DFT results

With r2SCAN meta-GGA, we obtain for Cs8I8O48Sn7Te (P3) a calculated density of 4.74 g/cm^3, a signed distance to the hull of all other phases (positive above) of 67 meV/atom and an E_coh per atom of 3.56 eV atom⁻¹.
With r2SCAN meta-GGA, we obtain for Na2NbO11Si4 (I4/m) a calculated density of 3.01 g/cm^3, a signed distance to the hull of all other phases (positive above) of 19 meV/atom and an E_coh per atom of 6.08 eV atom⁻¹.
Calculations on N3Pb2Sc4 (P-3m1) with r2SCAN meta-GGA yield a calculated density of 7.00 g/cm^3, an E_coh per atom of 5.50 eV atom⁻¹ and a density of states at the Fermi energy of 0.371 per eV per atom.
With r2SCANh, we obtain for Ge15O32Pb (C2) a calculated density of 6.74 g/cm^3.
With r2SCAN+rVV10, we obtain for Br13Cs12 (P2/m) a calculated density of 4.26 g/cm^3, a signed distance to the hull of all other phases (positive above) of 22 meV/atom and an E_coh per atom of 3.11 eV atom⁻¹.
With r2SCAN+rVV10, we obtain for GeLi2Sr3Te2 (P-3m1) a calculated density of 4.26 g/cm^3, a signed distance to the hull of all other phases (positive above) of 35 meV/atom and an E_coh per atom of 3.49 eV atom⁻¹.
Calculations on Ta3C2S2 (P3m1) with r2SCAN meta-GGA yield a calculated density of 10.12 g/cm^3, an E_coh per atom of 7.33 eV atom⁻¹ and a density of states at the Fermi energy of 0.523 per eV per atom.
Calculations on delafossite CuGaO2 with r2SCAN meta-GGA yield a calculated density of 6.27 g/cm^3, a signed distance to the hull of all other phases (positive above) of -14 meV/atom and an E_coh per atom of 4.58 eV atom⁻¹. As measured, it has a density of 6.034 g/cm³ (X-ray).
With r2SCAN meta-GGA, we obtain for NdPtSb (P63mc) a calculated density of 10.46 g/cm^3, a signed distance to the hull of all other phases (positive above) of 38 meV/atom and a density of states at the Fermi energy of 0.25 per eV per atom.
Calculations on LiSi3Y4 (I4/mcm) with r2SCAN meta-GGA yield a calculated density of 4.01 g/cm^3, a signed distance to the hull of all other phases (positive above) of 14 meV/atom, an E_coh per atom of 4.75 eV atom⁻¹ and a density of states at the Fermi energy of 0.61 per eV per atom.
With r2SCAN meta-GGA, we obtain for B3HgNbTi (P-3m1) a calculated density of 8.92 g/cm^3, a signed distance to the hull of all other phases (positive above) of 110 meV/atom, an E_coh per atom of 5.76 eV atom⁻¹ and a density of states at the Fermi energy of 0.36 per eV per atom.
Calculations on Ir3Y (Pbcm) with r2SCAN meta-GGA yield a calculated density of 15.79 g/cm^3, a signed distance to the hull of all other phases (positive above) of -3 meV/atom, an E_coh per atom of 7.01 eV atom⁻¹ and a density of states at the Fermi energy of 0.76 per eV per atom.
Calculations on GeOSe2Sr (P212121) with r2SCAN+rVV10 yield a calculated density of 4.38 g/cm^3, a signed distance to the hull of all other phases (positive above) of 50 meV/atom and an E_coh per atom of 4.46 eV atom⁻¹. Experiment gives it a density of 4.6 g/cm³ (orthorhombic, calculated from X-ray cell).
With r2SCAN+rVV10, we obtain for Ba7RuBi2 (Cmc21) a calculated density of 5.57 g/cm^3, a signed distance to the hull of all other phases (positive above) of 100 meV/atom, an E_coh per atom of 3.25 eV atom⁻¹ and a density of states at the Fermi energy of 0.32 per eV per atom.
With r2SCAN+rVV10, we obtain for BeMgTe2 (I-42d) a calculated density of 4.35 g/cm^3, a signed distance to the hull of all other phases (positive above) of 37 meV/atom and an E_coh per atom of 3.37 eV atom⁻¹.
With r2SCAN+rVV10, we obtain for CsSn7Se12S2 (P-3) a calculated density of 4.18 g/cm^3, a signed distance to the hull of all other phases (positive above) of 37 meV/atom, an E_coh per atom of 3.40 eV atom⁻¹ and a density of states at the Fermi energy of 0.23 per eV per atom.